Calculated properties

crystal	space group	case	functional	remark	result
transition state of the gas-phase oxidative addition Ir(EtCp)(CO) + H2O → IrH(EtCp)(OH)(CO)	-	singlet-state reaction	ωB97X-D3(BJ)	-	breaking oxygen–hydrogen bond distance 1.31 angstrom; Mayer bond order of the breaking O–H bond 0.38; incipient Ir–O bond distance 2.14 angstrom; Mayer bond order (MBO) of the Ir–O bond being formed 0.48; incipient Ir–H bond distance 1.67 angstrom; Mayer bond order (MBO) of the Ir–H bond being formed 0.57
luzonite Ga3AlAs4	P-43m	interstitial Ni, an ordered alloy	r2SCAN with HSE06 band edges	a lower state may be missing; less sure for a partly filled d or f shell	(0/1+) defect level above the top of the valence band 0.37 eV; (0/1+) defect level below the bottom of the conduction band 1.30 eV
cubic copper	Fm-3m, No. 225	zinc as a solute on the (111) face, fcc-site adsorption of Zn on the 12.4 Å wide terraces of unreconstructed (557), A steps ({100} microfacets), 1 adatom per 7.6 Å of step	PBEsol	not checked against measurements; on a coarse k-mesh	relative energy ΔE with respect to the preferred terrace adatom site 0.01 eV
wurtzite AlN	P63mc	Li on Al's site next to Mg on Al's site, in its lowest form at each charge	r²SCAN	the pair may not be bound; not checked against measurements	lowest principal value of the force dipole tensor at defect charge q = -2, Fermi level at the top of the valence band (positive when it dilates the crystal) -6.5 eV; intermediate principal value of the elastic dipole tensor (positive = expansive) for charge state -2, Fermi level at the VBM 21.6 eV; highest principal component of the elastic dipole tensor, P_max (charge state -2, Fermi level at the valence band maximum, positive for expansion of the host) 21.8 eV
an O vacancy near the interface of HfSiO4 on Si(001)	-	7.1 Å into the amorphous HfSiO4 from interface 1, the upper (001) face of Si against HfSiO4, total charge +1, reaction: H in the O vacancy → the vacancy + H on a nearby anion	r²SCAN	one path at one site in one model; not checked against measurements	Ea (forward) 2.56 eV
monoclinic (P21/c) Hf0.5Zr0.5O2 with Ca on 3.12% of the cation sites and Ta on 6.25% of the cation sites	-	stress-free, one quasi-random Zr15Hf14Ta2CaO64 cell	LDA	not checked against measurements	direction-averaged optical permittivity 5.18
[NbO(C2H4NO2)(C2H5NO2)(OH)2] in aqueous solution	-	distorted octahedral, singlet, ligand bound by 1 amine N and 2 carboxyl O, protonated at amine N; ligand, in any protonation state: glycinate	ωB97M-V/SMD//B3LYP-D4 with no outer waters	-	Nb IAO atomic charge 1.78 e; Σq_IAO over the C2H4NO2 ligand -0.41 e; Σq_IAO over the C2H5NO2 ligand 0.11 e; IAO charge on the oxo ligand -0.68 e; mean IAO fragment charge per hydroxido ligand -0.40 e; max q_IAO(H) 0.413 e
hexagonal Al1 C1 Ti2	P63/mmc, No. 194	vacancy-mediated migration of iron, on the Al sublattice, in a pair with one Al vacancy	optB86b-vdW on r2SCAN geometries	the same calculation in r2SCAN missed its lab check; diffusion in real samples may be far faster	activation energy of diffusion with equilibrium vacancies, referenced to bulk Al 3.69 eV
near-interface O dangling-bond defect (O bonded to two Al) with additional H in a-Al2O3/monolayer MoS2	-	1.3 Å deep in a-Al2O3, measured from interface 1	r2SCAN+rVV10	one site in one model; the defect moves or rebonds away from this site; includes a wider rearrangement of the stack; its depth differs with its charge; a lower structure may be missing; not checked against measurements	ΔEb (positive if bound) vs. a free H atom, EF = Ev of monolayer MoS2 4.42 eV
Si-N bond breaking by OH⁻(aq) in SiCN modeled as a SiF3-NHSi(CH3)3 cluster	-	3 extra explicit H2O, [etchant] = 1 M, associative pathway	LC-ωPBE-D3(BJ)/SMD//B3LYP-D4	this method missed its lab check	complexation free energy at 25 °C (reactant complex minus separated reactants) 35.2 kJ mol⁻¹; Gibbs energy of activation for TS1 measured from the separated reactants (Si-O formation and H transfer, 25 °C) 37.7 kJ mol⁻¹; G(first intermediate, adduct) − G(separated reactants) at 25 °C -59.0 kJ mol⁻¹; Gibbs free energy of the second transition state (H transfer) relative to the separated reactants at 25 °C -13.9 kJ mol⁻¹; free energy of intermediate 2 (an adduct) with respect to the isolated reactants at 25 °C -19.1 kJ mol⁻¹; Gibbs energy ΔG at 25 °C of the third intermediate (an adduct) referenced to infinitely separated reactants -38.6 kJ mol⁻¹
reactant complex of the gas-phase abstraction Pt(acac)2 + NH2 → Pt(CH3C(O)CHC(CH2)O)(acac) + NH3	-	doublet; acac: acetylacetonate	PW6B95-D3(BJ)//ωB97X-D3(BJ)	not checked against measurements	298 K enthalpy referenced to the isolated reactants -14.4 kJ mol⁻¹
amorphous Ga-Zn-O with Ga:Zn = 2:1	-	O atom (bonded to 2 Ga and 1 Zn; 3.70 Å from the defect) at interstitial H (charge -1; as a hydroxyl; nearest metals Ga at 2.4 Å, Zn at 2.4 Å, Zn at 2.5 Å, Ga at 3.0 Å and Ga at 3.4 Å)	LAK on r2SCAN geometries	such values missed their lab check; a learned potential made the glass; metals trap two of the electrons; includes a lasting rearrangement of the glass	¹⁷O C_Q 4.09 MHz
rutile GeO2	P42/mnm	Si on Ge's site next to a vacancy of O, charge +1, spin 1/2, about C2v symmetry, nucleus: Si with 5 O at 1.67 to 1.76 Å, part of the defect, 3.76 Å from the atom with the most spin	DD-PBE0 on HSE06 geometries	this charge is never the stable one	net spin within the atom's Voronoi cell 0.030 electrons
NiF2(110) surface	-	reaction Ni* + 2 F* + C2H6(g) → Ni vacancy + NiF(C2H5)(g) + HF(g) at a top Ni atom (originally bonded to 5 F), surface unit cell of 1.20 nm²	r2SCAN+rVV10	this method missed its lab check on which materials etch; another spin state is close in energy	energy change of the overall reaction per etched atom 6.80 eV
wurtzite AlN with B on 4.17% of the cation sites and La on 4.17% of the cation sites	-	stress-free, one quasi-random Al44B2La2N48 cell	r2SCAN+rVV10	-	Bader charge of La (average) 1.79 e
monoclinic gallium sesquioxide	-	nitrogen on the oxygen site next to sulfur on the oxygen site, charge 0, spin 1/2, on the O site with 3 Ga at a mean 1.91 Å and the O site with 3 Ga at a mean 1.87 Å, about C1 symmetry, nucleus: Ga with 2 O at 1.82 to 1.84 Å, 1 N at 1.86 Å and 1 S at 2.19 Å, 1.86 Å from the atom with the most spin	HSE06	this charge is never the stable one; the isotropic part lacks core polarization	principal value of A(⁶⁹Ga) closest to zero -126 MHz; ⁶⁹Ga A-tensor eigenvalue of intermediate magnitude -133 MHz; largest-magnitude principal value of the ⁶⁹Ga hyperfine tensor -135 MHz
single-silanol-terminated (101) surface of α-cristobalite SiO2 with a hydroxyl density of 4.9 nm⁻²	-	etch step (*O)3SiF + H2O(g) → (*O)2SiF(OH) + *OH (H2O breaking the Si-O back bond; biaxially strained by -2%), 1.57 nm² supercell	HSE06-D3(BJ)//r2SCAN+rVV10 with a ωB97M-V cluster correction	not checked against measurements	E_ads of the reactant (negative if bound) -0.66 eV; E_rxn (product minus isolated reactants) 0.03 eV
wurtzite GaN	P63mc	B on Ga's site next to Cd on Ga's site, charge 0, spin 1/2, about C1 symmetry, nucleus: N with 1 B at 1.61 Å, 2 Ga at 2.03 to 2.04 Å and 1 Cd at 2.35 Å, with the most spin	PBEsol on HSE06 geometries	-	isotropic hyperfine parameter A_iso of ¹⁴N 12.6 MHz; axial part b of the ¹⁴N hyperfine interaction (A∥ = a_iso + 2b) 17.2 MHz; CQ(¹⁴N) 1.60 MHz; net spin within the atom's Voronoi cell 0.363 electrons
sapphire (aluminum(III) oxide)	-	vanadium on the aluminum site, neutral charge state, spin moment 2 μB, defect density 1×10²⁰ cm⁻³, orientationally averaged	r2SCAN + T-matrix and Boltzmann transport	this method missed its lab check; leaves out scattering by the defect's spin or reorientation	κ_lat(200 K) 65.8 W/m·K; κ_lat(400 K) 25.3 W/m·K; κ_lat(600 K) 16.4 W/m·K
the aqueous cleavage of the Si-O bond of Si(OSiH3)(CH3)2-OSiH3 (a cluster model of a low-k organosilicate) by HF with HCl	-	3 further explicit waters, etchant at 1 mol/L, its parts already together, associative path	PBE0-D3(BJ)/SMD//B3LYP-D4	this method missed its lab check	complexation free energy at 25 °C (reactant complex minus separated reactants) 26.4 kJ mol⁻¹; Gibbs activation energy ΔG‡ of TS1 measured from the separate reactants (3 H transfers with formation of the Si-F bond, 25 °C) 83.5 kJ mol⁻¹; ΔG(separated reactants → intermediate adduct) at 25 °C 77.9 kJ mol⁻¹; free energy of the product complex with respect to the isolated reactants at 25 °C 19.7 kJ mol⁻¹
AlP	F-43m	Cu on Al's site at the P core of the 30° Shockley partial, Burgers vector 1/6⟨112⟩, line along ⟨110⟩, glide plane (111), core structure: glide set, with its core atoms paired along the line, one defect per 15.5 Å of line	r²SCAN	this method missed its lab check in Si; includes the potential of a charged line, which depends on the cell	Eb to the dislocation (Eb > 0 attractive), EF − E_VBM = 1.04 eV 0.95 eV; Eb to the dislocation (Eb > 0 attractive), EF − E_VBM = 1.38 eV 0.77 eV
amorphous Si2N2O whose surface holds 1.7 NH2, 3.4 OH and 3.4 NH per nm², following adsorption of 0.8 HF per nm²	-	removal of one surface atom as H2O(g), surface unit cell of 1.18 nm²	RPBE//r2SCAN+rVV10	not checked against measurements; a rebuilt layer, which a real surface needn't reach; an upper bound; one patch of a glass that a learned potential made; the starting surface has a lower form	E_removal (easiest site found, any ligands from the surface) 3.03 eV
the aqueous equilibrium [Ta(C2O4)(OH)4]⁻ + C2H2O4 ⇌ [Ta(C2O4)2(OH)2(H2O)]⁻ + H2O	-	ligand, in any protonation state: oxalate	DLPNO-CCSD(T)/CBS//B3LYP-D4 plus ωB97M-V/SMD solvation with no outer waters	not checked against measurements, and ωB97M-V/SMD's mean absolute error on binding constants is 9.3 log units	log K value for the reaction at 25 °C 7.1
Mo_Zn-doped MgZnO2 (Pmc2_1, 3.12% of Zn sites, 6.6×10^20 cm^-3)	-	ordered alloy, periodic array of neutral dopants, at the undoped r2SCAN lattice, site symmetry 1, no spin-orbit coupling	LAK on r2SCAN geometries	not checked against measurements; another form is close in energy, and other methods may prefer it	energy shift on doping of the lowest component of the split valence band maximum in the majority-spin channel -0.088 eV; spectral weight (SW) of the lowest-energy majority-spin level arising from VBM splitting 35 %; doping-induced energy shift of the second-lowest VBM sublevel, majority spin 0.041 eV; majority-spin spectral weight of the second-lowest level of the split valence band edge 54 %